Formula  Theory  Result
Pnma HfSi(110) on F-43m HoNiSb(110)  r2SCAN+rVV10  shortest interatomic distance across the interface 2.19 angstrom; interfacial dipole 0.32 eV
orthorhombic Cs2P3(001)/monoclinic ZnWO4(010)  r2SCAN+rVV10  separation work 0.30 J/m2; shortest interatomic distance across the interface 3.12 angstrom; interfacial dipole -2.78 eV